Simulation summary

We ran DFT (PBE) on Nb₆Si₂CN₃ in Amm2, No. 38 (remark: doubtful: the cell and its end members may not have kept one structure) and found that its energy of mixing from Nb2CN and Nb2SiN in the Amm2 structure is 161.4 meV/atom.